Formula, Symmetry, System, Method, Remark, Result
AlH2 on the Al-terminated (100) surface of NiAl, -, -, r2SCAN+rVV10//rev-vdW-DF2, the same calculation in rev-vdW-DF2 missed its lab check, "E_form (ref. Al(s), H2(g)) -1.07 eV"
a bilayer of HfSSe (S-Hf-Se from the bottom) sliding from AbC AcB to AbC BaC stacking, -, "sites lettered from the bottom, anions in capitals", DFT-LDA, not checked against measurements, "a (fixed at the monolayer value) 3.618 Å; shift in the vacuum electrostatic potential step, Δ(V_above − V_below) -156.8 mV; switchable 2D sheet polarization (half the size of the change in dipole per area normal to the plane) 0.694 pC/m; sliding energy barrier per unit cell out of AbC BaC stacking 14.38 meV per unit cell; energy barrier per unit area for interlayer sliding away from AbC BaC stacking 1.268 meV/Å^2; sliding energy barrier per unit cell out of AbC AcB stacking 8.47 meV per unit cell"
Rh-doped stepped Ru(10-15) (one dopant atom on the Ru site 0.8 Å below the surface), -, -, BEEF-vdW on rescaled rev-vdW-DF2 geometries, the same calculation in rev-vdW-DF2 missed its lab check on pure metals, "Rh_Ru defect formation energy with chemical potentials from solid Rh and solid Ru -0.23 eV; impurity segregation energy, E(this site) − E(same site type 3.9 Å deep) -0.23 eV"
amorphous In-Ga-Zn oxide (In:Ga:Zn = 3:1:1), -, "O atom (bonded to 4 In; 2.53 Å from the defect) at an O vacancy with one H 3.9 Å away (charge -1; as H on metal; the missing O was bonded to 2 In and 1 Zn; the metals nearest to the vacant site are Ga at 1.1 Å, Zn at 1.8 Å, Zn at 2.0 Å, In at 3.3 Å and Zn at 3.4 Å)", r²SCAN, "such values missed their lab check; a learned potential made the glass; it may ionize in a larger cell; metals trap two of the electrons, and in HSE06 such forms are almost never as stable as charge +1", C_Q(¹⁷O) 1.98 MHz; electric-field-gradient (EFG) asymmetry η 0.54
fluorinated monoclinic HfO2(001) with 7.6 × 10¹⁴ bridging F atoms/cm², -, "C atom (bonded to 3 H and C; C-C 1.53 Å) of intact adsorbed ZnEt2, at a coverage of 0.95/nm²", r2SCAN ΔSCF on r2SCAN+rVV10 geometries, "its lab check passed, but had no case like this; one of several forms of this termination; the surface is metastable, as it has a lower form", "C 1s BE (vs. E_vac of the adsorbate-free surface, one-point calibration to experiment) 290.09 eV"
(0001) surface of β-Si3N4 covered with NH2 (6.0 nm⁻²) and NH (6.0 nm⁻²), -, "reaction N-SiH2Cl* + N → N-SiHCl* + NH (hydrogen abstraction by a radical; following N-H* + SiH2Cl2 → N-SiH2Cl* + HCl; the grafted Si is bonded to one NH of the surface), simulation cell of area 1.50 nm²", HSE06-D3(BJ)//r2SCAN+rVV10, not checked against measurements, activation energy E_a measured from the adsorbed state 0.49 eV; relative energy of the TS (separated reactants = 0) 0.41 eV; reverse activation energy relative to the adsorbed products 0.34 eV; overall ΔE‡ including the desorption step (greatest rise from any state to any that follows it) 0.49 eV
amorphous In-Zn oxide (In:Zn = 2:1), -, "O atom (bonded to 4 In; to 3 In and 1 Zn without the defect; 2.08 Å from the defect) at an O vacancy holding one H (charge +1; as H on metal; the missing O was bonded to 3 In; nearest metals In at 2.1 Å, In at 2.2 Å, In at 2.5 Å, Zn at 3.1 Å and Zn at 3.1 Å)", r²SCAN, such values missed their lab check; a learned potential made the glass, C_Q(¹⁷O) 3.33 MHz; electric-field-gradient (EFG) asymmetry η 0.38
4H-SiC, -, "pair made of a silicon-on-carbon antisite defect and a scandium substitutional on silicon (SiC–ScSi), 4H structure, charge state +1, at the silicon site coordinated by 4 C at 1.88 to 1.89 Å and the carbon site coordinated by 4 Si at 1.88 to 1.90 Å", r²SCAN, such values missed their lab check, "initial-state C 1s ΔBE referenced to the defect-free host (1 atom, distance to defect center 2.9 Å, algebraic minimum over 2 nonequivalent sites at that distance) -0.43 eV; initial-state C 1s core-level binding energy shift relative to the pristine crystal for an atom 2.9 Å from the defect center (higher value of 2 inequivalent site types at that distance) -0.37 eV; initial-state C 1s ΔBE referenced to the defect-free host (1 atom, distance to defect center 3.0 Å, algebraic minimum over 2 nonequivalent sites at that distance) -0.44 eV; initial-state C 1s core-level binding energy shift relative to the pristine crystal for an atom 3.0 Å from the defect center (higher value of 2 inequivalent site types at that distance) 0.86 eV; initial-state C 1s core-level shift ΔE_B with respect to the perfect crystal for the atom at 3.1 Å from the defect centre 1.97 eV; initial-state C 1s ΔBE referenced to the defect-free host (1 atom, distance to defect center 3.2 Å, algebraic minimum over 2 nonequivalent sites at that distance) 0.58 eV"
wurtzite Zn0.67Mg0.33O with Sc on 12.5% of the cation sites and compensating vacancies on 6.25% of the cation sites, -, "stress-free, one quasi-random Zn23Mg16Sc6O48 cell", GGA-PBEsol, not checked against measurements, √(C_33^D/ρ) 5.62 km/s
dissociation of adsorbed SiH3F into adsorbed SiH3 and F on the Co/Si-terminated CoSi2(110) surface, -, -, harmonic transition-state theory on optB88-vdW//rev-vdW-DF2, "the same calculation in rev-vdW-DF2 missed its lab check on barriers; it probably has a faster way to split; only an estimate, as no saddle converged; a reactant or product has no intact minimum", "log₁₀(k_−1/s⁻¹), reverse step, per site with θ = 1 for each reacting adsorbate, T = 300 °C 6.6"
reaction MoCp2Cl2* → MoCp2Cl* + Cl* on Mo(110) precovered with 3.4 C2H5 per nm², -, A = 1.75 nm², harmonic transition-state theory on r2SCAN+rVV10//rev-vdW-DF2, "the same calculation in rev-vdW-DF2 missed its lab check on clean surfaces' barriers; any barrier to entering the layer is left out; may be too fast, as any rise to the separated fragments isn't counted", "log₁₀ of the reaction probability per gas-surface collision at 300 °C, without blocking by the layer 0.0"
rutile SnO2, -, "niobium substitutional on tin (NbSn), in the q = +1 charge state", PBEsol (partly with r2SCAN force constants) + T-matrix, not checked against measurements; the defect's scattering is probably a little low; a charged defect's resonance can depend on the cell's size; the change in the bonds probably reaches beyond the atoms calculated, "first (lowest) phonon-scattering resonance frequency, from phase shifts, whether sharp or broad 2.3 THz"
low-quartz SiO2 (0001) surface covered with geminal silanols at 9.7 OH groups per nm², -, "etch step (*O)2SiCl2 + HCl(g) + H2O(g) → (*O)SiCl3 + *OH + H2O(g) (HCl breaking the Si-O back bond, with H2O as the proton's relay), in-plane cell area of 1.44 nm²", transition-state theory on HSE06-D3(BJ)//r2SCAN+rVV10 with a ωB97M-V cluster correction, r2SCAN+rVV10 missed its lab check on barriers; a lower path may exist; a proton is already shared or passed in the adsorbed state, decadic logarithm of the barrier-crossing rate constant in s⁻¹ from the adsorbed state at 25 °C -25.2; decadic logarithm of the barrier-crossing rate constant in s⁻¹ from the adsorbed state at 250 °C -9.6; decadic logarithm of the barrier-crossing rate constant in s⁻¹ from the adsorbed state at 600 °C -1.3
the reaction Al(N(CH3)2)2* + ZrF4* → Al(N(CH3)2)2F* + ZrF3* on Al-terminated D023-ZrAl3(110), -, -, harmonic transition-state theory on r2SCAN+rVV10//rev-vdW-DF2, the same calculation in rev-vdW-DF2 missed its lab check on barriers, "log10(k_f/s⁻¹) at 200 °C, per site at unit coverages 4.2; log10(k_f/s⁻¹) at 300 °C, per site at unit coverages 5.7; log10(k_f/s⁻¹) at 400 °C, per site at unit coverages 6.9; log₁₀(k_−1/s⁻¹), reverse step, per site with θ = 1 for each reacting adsorbate, T = 300 °C 9.0"
wurtzite AlN, -, "pair made of a zinc substitutional on aluminum and a calcium substitutional on aluminum (ZnAl–CaAl), lowest formation energy configuration for each q", r²SCAN, not checked against measurements, "relaxation volume for q = -1, E_F at the VBM 15.4 Å3; relaxation volume for q = -1, E_F at the CBM 8.7 Å3; sensitivity of the defect formation energy to biaxial tensile strain in the (001) plane, charge state -1, electron chemical potential at the VBM -471 meV/%; rate of change of formation energy with axial tensile strain, stress applied along [100] only, charge -1, electron chemical potential at the valence band maximum -168 meV/%"
Al3Hf, "I4/mmm, #139", "freestanding 0.23 nm (112) film, D0₂₂ (tI8) phase, 1 atomic layer, temperature 300 K, current flowing along [11-1]", PBEsol on rescaled r2SCAN geometries, not checked against measurements; the relaxation wasn't fully converged; functionals differ widely on its moments, ballistic conductance per width G/W at -0.2 eV relative to the Fermi level 3.00 G₀/nm; ballistic conductance per width G/W at -0.1 eV relative to the Fermi level 3.20 G₀/nm; ballistic conductance per width G/W at +0.1 eV relative to the Fermi level 3.48 G₀/nm; ballistic conductance per width G/W at +0.2 eV relative to the Fermi level 2.14 G₀/nm